Computed values

Calculations on Al1 B2 La1 O6 (space group #148) with r2SCAN yield a static relative permittivity of 15.0.
With r2SCAN, we obtain for BaMgSnSe4 (space group P4/nbm) (on the lattice of BaMgTiSe4) a static relative permittivity of 8.3.
With PBEsol, we obtain for Li4 N2 Zn1 (space group #166) a static relative permittivity of 9.8.
Calculations on Br1 I5 In1 Na1 Sr2 (space group #1) with PBEsol yield a static relative permittivity of 8.4.